Computed values

We ran DD-PBE0 on HSE06 geometries on Hᵢ-Hᵢ in cubic boron nitride (charge +1, spin 1/2, about C3v symmetry, nucleus: N with 4 B at 1.56 to 1.61 Å and 1 H at 1.68 Å, 1.68 Å from the atom with the most spin, mean of 3 alike) (remark: this charge is never the stable one) and found that its isotropic part of the nitrogen-14 hyperfine tensor is 15.4 MHz, its nitrogen-14 anisotropic hyperfine parameter (A∥ − a)/2 is 3.90 MHz, its ¹⁴N nuclear quadrupole coupling constant is -0.58 MHz and its site spin magnetisation (Voronoi-cell integration) is 0.063 electrons.

When a Pd_Al center in wurtzite aluminium nitride (charge -2, spin 1/2, about Cs symmetry, nucleus: N with 3 Al at 1.79 to 1.82 Å and 1 Pd at 2.20 Å, 2.2 Å from the atom with the most spin, mean of 2 alike) is calculated with HSE06, the isotropic part of the nitrogen-14 hyperfine tensor is 3.84 MHz, the nitrogen-14 anisotropic hyperfine parameter (A∥ − a)/2 is 2.68 MHz, the ¹⁴N nuclear quadrupole coupling constant is 0.94 MHz, the asymmetry of the EFG tensor is 0.53, the site spin magnetisation (Voronoi-cell integration) is 0.048 electrons and the net s-electron spin within the atom's projector augmented-wave sphere is 0.002 electrons.